Calculated properties

GGA-PBE run on HfSiGe2 (P3m1) finished: volume = 25.5 Å³/atom